{"formula": "Ca₃Ag₇Zn₂", "sg": "C2/m", "xc": "r²SCAN+D3(BJ)-ATM", "D(E) averaged from about 0.4 eV below to about 0.4 eV above E_F [states/eV per atom]": 0.461}